harmonic transition-state theory on RPBE//rev-vdW-DF2 predicts that Al(C2H5)Cl2* dissociation into AlCl2* and C2H5* on the Al/Rh-terminated RhAl(110) surface has a decadic logarithm of the forward rate coefficient in s⁻¹ at 200 °C of 7.8, a decadic logarithm of the forward rate coefficient in s⁻¹ at 300 °C of 8.5, a decadic logarithm of the forward rate coefficient in s⁻¹ at 400 °C of 9.0, a log10 of the reverse rate coefficient in s⁻¹ per surface site at 300 °C, for unit coverages of the reacting species of 8.3 and a log10 of the reaction probability per incident gas molecule at 300 °C of -2.7.

r²SCAN+rVV10 on r²SCAN geometries gives (010) cleavage of titanium disilicide (TiSi$_{2}$) [Fddd] (C54, lattice parameters b < a < c, interplanar spacing at the cut 1.20 Å, Ti and Si in the top layer of each surface) (remark: not checked against measurements) a relaxed work of separation W$_{sep}$ in the 1×1 surface cell (both surfaces combined) of 4.79 J/m², an ideal work of separation W$_{sep}$ to create two unrelaxed surfaces of 5.07 J/m² and a σ$_{max}$ of the rigid traction–separation curve (estimated at the r²SCAN peak position) of 33.6 GPa.

r²SCAN gives ruthenium diffusion by exchange with a vacancy in diniobium nitride (Nb$_{2}$N) [P$\bar{3}$1m] (Nb-site substitutional–vacancy pair, vacancy also on the Nb site) (remark: a structure wasn't relaxed in its final electronic state) a q$_{Bader}$(Ru) at the transition state of -0.33 e, a local magnetic moment on Ru in the transition state of 0.0 μ_B, a relaxation volume ΔV$_{rel}$ at the transition state of -4.7 Å3, a shortest Ru–N separation in the transition-state geometry of 2.11 Å and a shortest Ru–Nb separation in the transition-state geometry of 2.52 Å.

RPBE on r²SCAN geometries predicts that Ni migration by the vacancy mechanism in Ta2N [P-31m] (on Ta's site, paired with a vacancy of Ta) (remark: the same calculation in r2SCAN missed its lab check) has an activation energy of diffusion at a fixed vacancy concentration of 2.77 eV.

optB88-vdW//rev-vdW-DF2 predicts that atomic Ru adsorbed on Ru(0001) precovered with 9.8 CO per nm² (1.02 nm² surface supercell) (remark: the same calculation in rev-vdW-DF2 missed its lab check on clean surfaces) has a formation energy with respect to Ru(s) of 1.41 eV and an adsorption energy difference from the bare surface (positive if weaker) of 0.15 eV.

r²SCAN+rVV10 gives wurtzite GaN with Li on 12.5% of the cation sites and P on 12.5% of the cation sites (stress-free, one quasi-random Ga36Li6P6N48 cell, single domain) a clamped-ion piezoelectric coefficient e33 of -0.73 C m⁻², an e33, ionic part of 1.11 C m⁻² and a clamped-ion elastic stiffness C33 of 443 GPa.

HSE06 predicts that the hydrogen-silicon pair (H$_{\mathrm{i}}$–Si$_{\mathrm{Zr}}$) in monoclinic zirconia (most stable geometry for each charge state) (remark: not checked against measurements) has a CTL (+1/-1) referenced to the valence band edge, cell volume changed hydrostatically by -1.5% of 3.584 eV, a CTL (+1/-1) referenced to the valence band edge, cell volume changed hydrostatically by +1.5% of 3.525 eV, a thermodynamic transition level ε(+1/-1) relative to the valence band maximum under -2% biaxial strain in the (001) plane of 3.831 eV, a thermodynamic transition level ε(+1/-1) relative to the valence band maximum under +2% biaxial strain in the (001) plane of 3.407 eV, a (+1/-1) charge transition level above the VBM at -1% strain under uniaxial stress along [100] of 3.625 eV and a (+1/-1) charge transition level above the VBM at +1% strain under uniaxial stress along [100] of 3.463 eV.

optB86b-vdW gives a parallel bilayer of H-MoTe2 in AbA AbA stacking (1 GPa pressure applied perpendicular to the layers, first letter is the lowest site, anion sites in capitals) (remark: not checked against measurements; sensitive to the choice of valence shells) an energy (enthalpy) difference with respect to the AbA BcB configuration of 138.10 meV per unit cell and an interlayer separation measured between the facing planes of atoms of 3.999 Å.

PBEsol gives interstitial N at the (211) twin grain boundary in C11b MoSi$_{2}$ (one solute per 0.85 nm² of boundary area) (remark: not checked against measurements) a free-surface minus interface segregation energy per solute atom (Rice-Wang, negative = embrittling), with the most stable site on either fracture surface of -1.64 eV.

r²SCAN gives a Zn atom (bonded to 4 O; 3.66 Å from the defect) at interstitial H (charge -1; as H on metal; nearest metals Zn at 1.6 Å, Zn at 1.7 Å, In at 3.2 Å, In at 3.2 Å and Ga at 3.3 Å) in InGaZnO$_{4}$ with an amorphous structure (remark: such values missed their lab check; a learned potential made the glass; usually not the lowest form at this charge) a C_Q(⁶⁷Zn) of 37.7 MHz and an electric field gradient asymmetry parameter of 0.81.

r²SCAN+rVV10 gives GaF3 adsorbed on α-cristobalite SiO2(101) with 4.9 single silanols per nm² (coverage 0.61 per nm², intact) a Bader charge on the adsorbate (net, positive for electron loss) of -0.09 e and an E$_{vac}$(after adsorption) − E$_{vac}$(before adsorption) of 0.48 eV.

RPBE//rev-vdW-DF2 predicts that the bond scission of adsorbed CHCHCHCC that gives CHCHCC* and CH* on the Al-terminated (110) surface of Al$_{3}$Ta has a transition-state energy relative to the adsorbed reactant of 1.79 eV.

HSE06 ΔSCF on r²SCAN+rVV10 geometries gives a Hf atom (bonded to 4 O, and to 3 O of the surface) of intact adsorbed Hf(OMe)4 on hydroxylated α-Al2O3(0001), with 15.3 bridging OH per nm² (coverage 0.73 per nm²) (remark: its lab check passed, but had no case like this; its calibration, in a metal, may not carry over; less sure for a transition metal in a compound) a Hf 4f7/2 BE (vs. E$_{vac}$ of the adsorbate-free surface, one-point calibration to experiment) of 20.14 eV.

detailed balance with unit sticking on RPBE//rev-vdW-DF2 predicts that CH$_{3}$OH on Al/Sc-terminated Al$_{3}$Sc(111) (remark: the same calculation in rev-vdW-DF2 missed its lab check on binding energies) has a log₁₀ of the desorption rate coefficient in s⁻¹ at 200 °C of 12.0, a log₁₀ of the desorption rate coefficient in s⁻¹ at 300 °C of 12.5 and a log₁₀ of the desorption rate coefficient in s⁻¹ at 400 °C of 12.9.

HSE06 gives a Ge atom (bonded to 4 O at 1.74 to 1.77 Å; 4.8 Å into the amorphous GeO2 from the interface) in a stack of GeO2 on Ge(001) (model 2) (remark: one small model of the interface) a net charge on Ge from ground-state IAO population analysis of 1.66 e.

rev-vdW-DF2//r²SCAN+rVV10 gives monolayer MoS2, after replacing 2.9 S per nm² by Cl (1.40 nm² cell) a ΔE$_{vac}$ vs. the unmodified surface (referenced to the potential deep in the slab) of -0.12 eV.

B2GP-PLYP-D3(BJ)//ωB97X-D3(BJ) predicts that gaseous RhBr4 (name: rhodium tetrabromide) (remark: not checked against measurements) has an ionisation energy (vertical) of 8.97 eV, an IE_ad of 8.76 eV and a vertical electron affinity (VEA) of 3.76 eV.

LAK ΔSCF on r²SCAN geometries gives a Ga atom (with a share of the trapped electrons; neighbours O at 1.84, 1.88 and 2.00 Å; nearest metal Zn at 2.49 Å; 2.49 Å from the defect) at interstitial H (charge -1; as a hydroxyl; nearest metals Ga at 2.5 Å, Ga at 2.5 Å, Zn at 2.6 Å, Zn at 2.7 Å and Ga at 3.1 Å) in amorphous Ga-Zn oxide (Ga:Zn = 2:1) (remark: not checked against measurements; a learned potential made the glass; metals trap two of the electrons, and in HSE06 such forms are almost never as stable as charge +1; includes a lasting rearrangement of the glass; without the cell's charged background, about 0.2 eV higher per unit of positive charge) a Ga 2p BE shift vs. mean Ga BE of the defect-free film of -0.31 eV.

r²SCAN+rVV10 gives SiF$_{4}$ adsorbed on chlorinated m-HfO$_{2}$($\bar{1}$11) (2.3 nm⁻² terminal Cl, 6.9 nm⁻² bridging Cl) (molecular adsorption, coverage 0.76 nm⁻²) a Bader charge on the adsorbate (net, positive for electron loss) of -0.02 e and an E$_{vac}$(after adsorption) − E$_{vac}$(before adsorption) of 0.03 eV.

PBE0-D3(BJ)//ωB97X-D3(BJ) gives the gas-phase dissociative ionization e⁻ + ZrF4(NCMe) → ZrF4 + MeCN⁺ + 2 e⁻ (NCMe: acetonitrile) (remark: not checked against measurements) an E$_{th}$ (thermochemical, 0 K) of 12.51 eV.

HSE06 ΔSCF on r²SCAN+rVV10 geometries gives a surface In atom (bonded to 3 P, and to Cl of the adsorbate; 0.3 Å below the adsorbate-free surface's top heavy atom) beside reacted HCl (split into Cl (on In) and H (on P)) on InP(110) (clean surface) (surface coverage 0.68 nm⁻²) (remark: its lab check passed, but had no case like this; its calibration, in a metal, may not carry over; other products may be lower) an In 3d5/2 BE (vs. E$_{vac}$ of the adsorbate-free surface, one-point calibration to experiment) of 448.85 eV.

r²SCAN+rVV10 gives OH adsorption on clean Ia-3 In$_{2}$O$_{3}$(111) (molecular adsorption, coverage 0.56 nm⁻²) a Bader charge on the adsorbate (net, positive for electron loss) of -0.69 e, an E$_{vac}$(after adsorption) − E$_{vac}$(before adsorption) of -0.19 eV and an unsigned net spin moment of the adsorbate by Hirshfeld population analysis of 0.00 μ_B.

r²SCAN predicts that an O atom (bonded to 3 Ga and 1 Zn; to 2 Ga and 1 Zn without the defect; 2.59 Å from the defect) at interstitial H (charge -1; as H on metal; nearest metals Ga at 1.7 Å, Ga at 1.7 Å, Ga at 2.8 Å, Ga at 3.1 Å and Zn at 3.3 Å) in amorphous In-Ga-Zn oxide (In:Ga:Zn = 2:1:1) (remark: not checked against measurements; a learned potential made the glass; usually not the lowest form at this charge; without the cell's charged background, about 0.2 eV higher per unit of positive charge; with the core hole its sign may differ) has an initial-state O 1s core-level binding energy shift relative to the O average in the defect-free film of 0.15 eV and an initial-state O 1s core-level binding energy shift relative to the same atom in the defect-free structure of 0.31 eV.

r²SCAN+rVV10 predicts that a free-standing Hf$_{0.5}$Zr$_{0.5}$O$_{2}$ slab (parent phase: tetragonal P42/nmc, orientation: (001), cation layers: 6) (Miller indices referred to a 3.6 × 3.6 × 5.2 Å cell, alternating Hf and Zr planes, 2 O replaced by NH per 26 Å² cell on each surface) (remark: not checked against measurements; it may have no barrier to the lower form; only metastable) has a cation interlayer distance d_1,2, counted from the surface and averaged over the two sides of the slab of 2.576 Å, a cation interlayer distance d_2,3, counted from the surface and averaged over the two sides of the slab of 2.603 Å and a cation interlayer distance d_3,4, counted from the surface and averaged over the two sides of the slab of 2.599 Å.

r²SCAN gives Ru on B's site in Al7BN8 [Cm] (an ordered alloy) (remark: the spin is unsure) an unpaired electron number in the q = +3 state of 2, an unpaired electron number in the q = +2 state of 1, an unpaired electron number in the q = +1 state of 0.0, an unpaired electron number in the q = 0 state of 1, an unpaired electron number in the q = -1 state of 2 and an unpaired electron number in the q = -2 state of 3.

r²SCAN+rVV10//rev-vdW-DF2 predicts that the reaction CHCCHCHCC* + O* → CCCHCHCC* + OH* on the Mo(111) surface (remark: not checked against measurements) has a ΔE$_{rxn}$ (species adsorbed separately) of 0.37 eV.

rev-vdW-DF2 gives Ni–PF$_{3}$ bond cleavage in adsorbed Ni(PF$_{3}$), giving Ni* + PF$_{3}$*, on Ni/Si-terminated NiSi(111) (remark: this method missed its lab check) a transition-state energy relative to the adsorbed reactant of 0.94 eV.

r²SCAN+rVV10 gives polar orthorhombic (Pca21) ZrO2 with Er on 12.5% of the cation sites and compensating vacancies on 3.12% of the O sites (stress-free, one quasi-random Zr28Er4O62 cell, uniform polarization reversal through the tetragonal structure) (remark: not checked against measurements; a more distorted form of the stress-free polar phase is lower; the reversed state isn't stable) an energy barrier to the tetragonal phase of 6.0 meV per formula unit.

harmonic transition-state theory on optB88-vdW//rev-vdW-DF2 gives cleavage of hydrogen from surface-bound CH$_{3}$OH, with CH$_{2}$OH and H both staying adsorbed, on θ-CuAl$_{2}$(001) terminated by aluminum (remark: the same calculation in rev-vdW-DF2 missed its lab check on barriers) a decadic logarithm of the forward rate coefficient in s⁻¹ at 200 °C of -3.5, a decadic logarithm of the forward rate coefficient in s⁻¹ at 300 °C of -0.8, a decadic logarithm of the forward rate coefficient in s⁻¹ at 400 °C of 1.1, a log10 of the reverse rate coefficient in s⁻¹ per surface site at 300 °C, for unit coverages of the reacting species of 0.5 and a log10 of the reaction probability per incident gas molecule at 300 °C of -10.3.

PBE0-D3(BJ) on r²SCAN+rVV10 geometries predicts that one N2 molecule in amorphous carbon-doped silicon oxide (SiCOH) with a methyl/Si molar ratio of unity (represented by Si$_{22}$C$_{22}$O$_{33}$H$_{66}$) (at the migration bottleneck of one glass model, centred 1.81 Å from the nearest atom before gas insertion, tightest contact 2.46 Å from guest N to host H) (remark: not checked against measurements; the glass is a bond-switching model; one of the path's saddles is unconfirmed, so the barrier may be too low) has a permeation energy barrier ΔE$_{perm}$ (top of the easiest pathway through the glass, with the free gas as zero) of 0.21 eV and a migration barrier from the lowest-energy site to the highest saddle point on the most favorable path through the glass of 0.41 eV.

r²SCAN ΔSCF predicts that an In atom (with a share of the trapped electrons; neighbours O at 2.11, 2.15, 2.27 and 2.45 Å; nearest metal Ga at 2.71 Å; 1.77 Å from the defect) at an O vacancy holding one H (charge -1; as H on metal; the missing O was bonded to 1 In, 1 Ga and 1 Zn; nearest metals Ga at 1.4 Å, In at 1.8 Å, Zn at 2.2 Å, In at 3.2 Å and Zn at 3.3 Å) in amorphous In-Ga-Zn-O (In:Ga:Zn = 4:2:3) (remark: not checked against measurements; a learned potential made the glass; it may ionize in a larger cell; metals trap two of the electrons, and in HSE06 such forms are almost never as stable as charge +1; without the cell's charged background, about 0.2 eV higher per unit of positive charge) has an In 3d BE shift vs. mean In BE of the defect-free film of -0.41 eV.

PBE0-D3(BJ)//ωB97X-D3(BJ) gives the gas-phase dissociative electron attachment e⁻ + GeMe2Cl → GeMe2⁻ + Cl (remark: not checked against measurements) an E$_{th}$ (thermochemical, 0 K) of 2.68 eV.